## In3 Mg2 S8 Ti1 (space group #166), neutral sulfur monovacancy (V(S)) (next to 3 In and 1 Mg), 28 atoms per supercell
r²SCAN+rVV10 results
calculated largest gap near E_F: 0.508 eV
calculated energy gap between occupied and unoccupied states: 0.141 eV